DFT results

Crystal & Case & Method & Remark & Solute energy at the most stable free-surface site on either side of the fracture, relative to substitutional solution in bulk Ru (negative = segregates) [eV] \\
\hline
hcp-Ru STGB (10-12)[1-210] with Mg solute & one solute atom per 0.69 nm² & DFT (r2SCAN) & not checked against measurements & -2.33 \\